Simulation summary

Formula, Symmetry, Case, Functional, Remark, Result
3C-CSi, F-43m, Pd at the C position (Pd(C)), HSE06, -, "zero-phonon line for hole capture in charge state +1 1.67 eV; reorganisation energy λ for hole capture by a centre of charge +1 0.48 eV; avg. phonon energy (h⁺ capture at q = +1) 60 meV; classical barrier height Eb for nonradiative h⁺ capture at q = +1 0.74 eV; Eem (radiative h⁺ capture, initial charge +1) 1.19 eV; emission linewidth at 300 K for hole capture by the +1 charge state 0.44 eV"
In-site-doped In2O3 (Ia-3) with [Sb]/([Sb] + [In]) = 3.12% (9.5×10²⁰ cm⁻³), -, "periodic array of neutral dopants, site beside 6 O, at the undoped r2SCAN lattice, second-lowest competing form, moved to the site beside 6 O, site symmetry 2", r²SCAN, not checked against measurements, energy relative to the preferred form with site symmetry -3 0.070 eV; mean NN distance dNN of Sb 2.187 Å; minimum nearest-neighbor bond length d_min of Sb 2.129 Å; longest first-neighbour distance around the antimony atom 2.231 Å; displacement of the Sb atom from its ideal lattice site 0.02 Å
antipolar orthorhombic (Pbca) HfO2 with Al on 6.25% of the cation sites and compensating vacancies on 1.56% of the O sites, -, "clamped to the polar phase's (111) plane at -1% biaxial strain, in its own lowest orientation, one quasi-random Hf30Al2O63 cell", HSE06 on r2SCAN+rVV10 geometries, not checked against measurements, calculated E_gap (counting any defect levels) 5.26 eV
gas-phase ion-pair formation e⁻ + Al(hfac) → Al⁺ + hfac⁻ + e⁻, -, hfac: hexafluoroacetylacetonato, ωB97M-V//ωB97X-D3(BJ), not checked against measurements, thermodynamic threshold energy at 0 K 7.00 eV
"isolated Ti atom on defective free-standing ML 1H-NbS2 (one V_S, upper S sublayer)", -, -, r2SCAN+rVV10 on rev-vdW-DF2 geometries, "this method missed its lab check; noisy, as this method makes the sheet falsely magnetic", "E_ads at the most favorable site, referenced to the isolated atom, positive for binding 5.93 eV; energy at the penetration transition state, referenced to the free atom -3.82 eV; energy at the most stable site relative to an adatom on the pristine sheet 0.22 eV; saddle-point energy for permeation through the sheet, relative to an adatom on the pristine sheet 2.34 eV"
gaseous SnH3(NiPr2)⁻, -, "doublet, anion of: (diisopropylamido)trihydridotin", ωB97X-D3(BJ), the ion is at best metastable, maximum bond angle θ(H-Sn-N) 167 °
O vacancy in the interfacial region of orthorhombic Hf0.5Zr0.5O2(100) on amorphous SiO2, -, "2-coordinated site (all Si) in amorphous SiO2, 2.1 Å away from interface 2", HSE06, one site in one model; not converged with the cell's size; this method missed its lab check, "(+2/0) charge transition level above the VBM of orthorhombic Hf0.5Zr0.5O2 1.46 eV; transition level below conduction band of orthorhombic Hf0.5Zr0.5O2 (+2/0) 4.10 eV; trap energy ET − EV for the +2/0 transition, with respect to the a-SiO2 valence band 1.97 eV; depth of the (+2/0) defect level below the conduction band edge of amorphous SiO2 5.50 eV"
gaseous ZnMe(NEt2)⁺, -, "doublet, cation of: (diethylamido)(methyl)zinc", ωB97X-D3(BJ), -, zero-point vibrational energy 4.721 eV